DFT results

| Compound | Space group | Method | Bulk modulus B_0 [GPa] | expt. |
|---|---|---|---|---|
| As1 Sb1 | Pnma | r2SCAN+rVV10 | 29 | - |
| MnV4O5 | Cmcm | r2SCAN+U | 179 | - |
| F2 Rh1 | P21/c | r2SCAN meta-GGA | 69 | - |
| Al1 Co4 Mo1 Ti2 | P4/mmm | r2SCAN meta-GGA | 182 | - |
| Cd1 Ni1 Pt2 | P4/mmm | r2SCAN meta-GGA | 188 | - |
| Co5 Ir4 K3 Mg3 O24 | P312 | r2SCAN+rVV10 | 54 | - |
| Y2CuFeO5 | Pmn21 | r2SCAN+U | 143 | - |
| Cu1 S4 V2 | F-43m | r2SCAN meta-GGA | 102 | - |
| Bi1 Fe2 O6 Sb1 | R3 | r2SCAN+U | 71 | - |
| MnN2 | Pa-3 | r2SCAN meta-GGA | 192 | - |
| TaNi4CuZn2Al2 | R-3m | r2SCAN meta-GGA | 172 | - |
| O8 Ta3 Ti1 | Immm | GGA-PBEsol | 241 | - |
| Li8LuScTi4Te13 | P3m1 | GGA-PBEsol | 37 | - |
| O4 Pa1 Y1 | I41/amd | r2SCAN meta-GGA | 210 | - |
| Zn3(PO4)2 | Aea2 | r2SCAN meta-GGA | 81 | - |
| Mo11 N16 Ni4 | P3m1 | r2SCAN meta-GGA | 292 | - |
| B4 Ni1 Rh4 Y2 | Fmmm | r2SCAN meta-GGA | 183 | - |
| Cl12 Os1 Te2 | P-1 | r2SCAN+rVV10 | 15 | - |
| Fe5 N2 Zn1 | Cmmm | r2SCAN meta-GGA | 192 | - |
| Li2 Lu3 Si3 | Cmcm | r2SCAN meta-GGA | 69 | - |
| Cr2 O6 Os1 Rb1 | P6322 | r2SCAN+U | 58 | - |
| Al1 Cr7 O12 | R-3 | r2SCAN+U | 236 | - |
| Co1 Ir24 Mn3 | R-3m | r2SCAN meta-GGA | 326 | - |
| Mn3 Na4 O7 Si1 | P3 | r2SCAN+U | 47 | - |
| Fe5 O8 | P21/c | r2SCAN+U | 194 | - |
| V4O5 | P41 | r2SCAN+U | 165 | - |
| Ge1 O8 Si3 | P3221 | r2SCAN meta-GGA | 42 | - |
| Co8 La1 Th3 | P-4m2 | r2SCAN meta-GGA | 105 | - |
| Al1 As3 Ca3 | Pnma | r2SCAN meta-GGA | 50 | - |
| CuGa2O4 | Pmma | r2SCAN+U | 190 | - |
| zinc-blende LiBr | - | r2SCAN meta-GGA | 21 | LiBr (rocksalt, Fm-3m): bulk modulus 23.8 GPa (293 K) |
| Ag2Cu2O3 | I41/amd | r2SCAN+U | 125 | - |